Simulation summary

* In3AlAs4 (P-43m, cubic), Al-site K, atomically ordered alloy: HSE06 shortest K–As bond length, q = +1 3.12 Å, K dopant offset from the lattice site at q = +1 1.18 Å, shortest K–As bond length, q = 0 3.00 Å, K dopant offset from the lattice site at q = 0 1.03 Å, shortest K–As bond length, q = -1 2.91 Å, K dopant offset from the lattice site at q = -1 0.91 Å